Simulation summary

compound; symmetry; system; functional; shortest Re–As bond length, q = +2 [angstrom]; Δr(Re) from the lattice site, q = +2 [angstrom]; shortest Re–As bond length, q = +1 [angstrom]; Δr(Re) from the lattice site, q = +1 [angstrom]; shortest Re–As bond length, q = 0 [angstrom]; Δr(Re) from the lattice site, q = 0 [angstrom]
CuAu-ordered GaAlAs2; P-4m2; Re on Ga's site, an ordered alloy; DFT (r2SCAN); 2.41; 0.04; 2.41; 0.03; 2.41; 0.02